Compound, Space group, Theory, Calculated least direct gap [eV], Calculated band gap with spin-orbit coupling [eV]
CaCu2S2, I41/amd, HSE06, 2.75, 2.73